Calculated properties

| compound | space group | case | functional | remark | conduction band minimum below the vacuum level [eV] |
|---|---|---|---|---|---|
| sodium cadmium arsenide NaCdAs | F$\bar{4}$3m, No. 216 | (110) facet, thickness t = 9.2 Å | HSE06 hybrid DFT | - | 3.07 |
| InSbSe | - | Pb-on-Sb substitution (site 2 of 2) in a sheet, site fraction 1/12 | DFT-LDA | doubtful | 4.97 |
| SnZnO2 | P-1 | (001) surface, 13.3 Å film | HISS | - | 3.27 |
| ordered ZrS$_{0.5}$Se$_{1.5}$ | - | ultrathin sheet | HSE06 hybrid DFT | doubtful | 5.00 |
| GaAl2P2Sb | I-4m2 | (100) surface, 8.0 Å film | HSE06 hybrid DFT | - | 3.97 |
| CaZrO3 | Cmcm | (010) surface, 15.5 Å film | r2SCAN+D3(BJ) | - | 0.99 |
| SrCrO4 | I41/a | (001) surface, 12.3 Å film | MS1 | - | 4.36 |
| AgCd2GaSe4 | I-42m | (100) surface, 12.0 Å film | r2SCAN meta-GGA | - | 4.87 |
| strontium indium oxide Sr$_{2}$In$_{2}$O$_{5}$ | - | film with its surfaces parallel to the (100) planes, approximately 14 Å thick, indexed in the ordered unit cell, with Pb on the outermost Sr sites | r2SCAN meta-GGA | - | 2.77 |
| bismuth sulfobromide | P2$_{1}$/m, No. 11 | ultrathin sheet, 3 ML | HSE06+D3 | - | 4.76 |
| Ca2ScSbO6 | P21/c | (010) surface, 11.3 Å film | DFT (PBEsol) | - | 3.79 |
| ordered MoSe$_{0.5}$Te$_{1.5}$ | Cm, No. 8 | ultrathin sheet, 2 ML | HSE06 hybrid DFT | doubtful | 4.18 |
| LaCrS3 | Pnma | (010) surface, 5.7 Å film | HSEsol | - | 4.64 |
| Ni$_{2}$Ge$_{3}$O$_{8}$ | C2/m, No. 12 | (100) facet, thickness t = 14.1 Å | r2SCAN+rVV10 | - | 3.74 |
| cesium lithium antimonide CsLi$_{2}$Sb | Pmmn, No. 59 | (100) facet, thickness t = 4.8 Å | HSE06 hybrid DFT | - | 1.58 |
| Pt4S3Se5 | Pm | sheet, 2 layers | HSE12s | doubtful | 4.48 |
| Pb$_{2}$KC$_{2}$O$_{6}$F | P6$_{3}$/mmc, No. 194 | ultrathin sheet, 1 monolayer | r2SCAN+D3(BJ) | - | 1.73 |
| ordered Cd$_{0.5}$Hg$_{0.5}$Te | Pnma, No. 62 | (001) facet, thickness t = 12.0 Å | WC | - | 3.83 |
| CsMgBi | P4/nmm | (100) surface, 10.0 Å film | r2SCAN meta-GGA | - | 2.22 |
| Ti$_{2}$GeO$_{6}$ | C2/c, No. 15 | (001) facet, thickness t = 10.1 Å | r2SCAN meta-GGA | - | 4.48 |
| calcium magnesium oxide Ca$_{2}$MgO$_{3}$ | Immm, No. 71 | (001) facet, thickness t = 9.8 Å | DFT (PBEsol) | - | 1.23 |
| Bi2Sb2TeSe5 | - | sheet | r2SCAN meta-GGA | doubtful | 4.91 |
| ytterbium zinc arsenide YbZn$_{2}$As$_{2}$ | P$\bar{3}$m1, No. 164 | (11$\bar{2}$0) facet, thickness t = 6.2 Å | HSE06 hybrid DFT | - | 3.47 |
| BaTiS4 | C2/c | (001) surface, 8.3 Å film | r2SCAN+D3(BJ) | - | 3.75 |